DFT results

compound & symmetry & case & method & remark & electron affinity [eV] \\
\hline
ULa2O6 & P-3m1 & (11-20) surface, 7.8 Å film & PBEsol & - & 2.97 \\
Zr2TiSn2Se10 & C2/m & sheet, 2 layers & r2SCAN & - & 5.50 \\
FeTi2O5 & Cmcm & (001) surface, 5.0 Å film & HLE16 & - & 5.44 \\
Ca$_{2}$SF$_{2}$(10$\bar{1}$1) surface & #164 & 9.0 Å thick film & HISS & - & 1.00 \\
TaPt$_{2}$Se$_{3}$Te$_{3}$(010) surface & #8 & 7.7 Å thick film & HSE06 & - & 4.89 \\
B$_{2}$CS(110) surface & #122 & 8.8 Å thick film & PBEsol & - & 4.34 \\
BiNbO4 & I41/a & (001) surface, 8.4 Å film & r2SCAN & - & 4.17 \\
In$_{5}$Cl$_{3}$I$_{2}$(010) surface & #12 & 7.2 Å thick film & HSE06 & doubtful: the cell's symmetry or starting geometry may have kept it from a lower structure & 3.61 \\
KIrS$_{2}$(11$\bar{2}$0) surface & #160 & 12.9 Å thick film & r2SCAN & - & 2.84 \\
RbSnInCl6 & P312 & (11-20) surface, 7.0 Å film & PBEsol & - & 3.42 \\
ZnSnO$_{3}$ (zinc metastannate) & #30 & (010) facet, 7.8 Å thick film & HSE06 & - & 4.11 \\
YSeO3F & P21/c & (001) surface, 7.0 Å film & LDA & - & 2.41 \\
RbKCd2As2 & P-3m1 & (11-20) surface, 4.5 Å film & HISS & - & 1.37 \\
LiGaSi2O6 & C2/c & (001) surface, 5.0 Å film & HISS & - & 3.45 \\
NaIO3 & Pnma & (100) surface, 9.6 Å film & HSE06 & - & 2.79 \\
ScSbSeTe2 & C2/m & sheet, 2 layers & HISS+SOC & - & 3.99 \\
K$_{2}$CdO$_{2}$(010) surface & #60 & 6.1 Å thick film & HSE06 & doubtful: the cells may differ in a second way, such as a distortion that only some of them made, so their differences needn't come from the stated change & 1.69 \\
monazite-type strontium selenate(001) surface & - & 3.5 Å thick film & HSE06 & - & 2.35 \\
HgSbAs(11$\bar{2}$0) surface & #156 & 9.9 Å thick film & HSE06 & - & 3.87 \\
Sr2PbSnO6 & P21/c & (010) surface, 5.9 Å film & r²SCAN+rVV10 & - & 3.80 \\
BeZnS$_{2}$ & - & (010)-oriented slab, approximately 7 Å thick, {110} in cubic notation, with tellurium replacing the outermost sulfur & vdW-DF3-opt2 & - & 3.34 \\
NaLiZnSe2 & C2/m & (010) surface, 6.1 Å film & PBEsol & - & 3.36 \\
In$_{2}$AlNP$_{2}$(010) surface & #44 & 5.9 Å thick film & HLE16 & - & 5.10 \\
WMoTe$_{4}$ & - & substitutional Cr impurity at the W site in a sheet, 1-in-6 replacement & r2SCAN & - & 4.07 \\